{"compound": "amorphous InGaZnO4 of low density (4.75 g/cm³)", "system": "Zn atom (bonded to 3 O; to 4 O without the defect; 3.36 Å from the defect) at interstitial H (charge -1; as a hydroxyl; nearest metals Ga at 2.4 Å, Zn at 2.6 Å, In at 2.8 Å, Zn at 3.3 Å and Zn at 3.4 Å)", "method": "LAK on r2SCAN geometries", "remark": "such values missed their lab check; a learned potential made the glass; metals trap two of the electrons, and in HSE06 such forms are almost never as stable as charge +1; includes a lasting rearrangement of the glass", "⁶⁷Zn quadrupole coupling constant (C_Q) [MHz]": 48.5}